Calculations on cubic Na3VTe4 (P-43m) (on the lattice of Ag3VTe4) with TASK yield an electron effective mass of 1.88 m0.
Calculations on tetragonal Cd2Zn3Te5 (I-4m2) with WC yield an electron effective mass of 0.07 m0.
Calculations on rhombohedral KTlPb2Br6 (R3) with PBEsol yield an electron effective mass of 0.69 m0.
Calculations on monoclinic Na5InF8 (C2/m) with r2SCAN yield an electron effective mass of 0.65 m0.
With PBEsol, we obtain for trigonal KNaPH (P3m1) (+3% uniaxial strain along [11-20], other dimensions held) an electron effective mass of 0.26 m0.
Calculations on tetragonal BaHfN2 (P4/nmm) with MS2 (remark: doubtful) yield an electron effective mass of 0.29 m0.
With PBEsol, we obtain for Al4P3Bi (I-42m) an electron effective mass of 0.24 m0.
Calculations on orthorhombic CaCd2SSe2 (Imm2) with r2SCAN yield an electron effective mass of 0.19 m0.
Calculations on orthorhombic Lu2SeO5 (Aem2) with r²SCAN+D3(BJ) yield an electron effective mass of 1.63 m0.
With r2SCAN, we obtain for tetragonal cesium lead tribromide (-3% uniaxial strain along [001], other dimensions held) (remark: doubtful: the result may have an error that comes from the set-up or the analysis) an electron effective mass of 0.26 m0.
With r2SCAN, we obtain for monoclinic Ca2NbN3 (C2/c) (-1% biaxial strain in the (010) plane) an electron effective mass of 1.00 m0.
Calculations on orthorhombic C2H6Br5SeTa (Cmc21) (+0.8% biaxial strain in the (100) plane) with r²SCAN+D3(BJ) (remark: doubtful) yield an electron effective mass of 3.91 m0.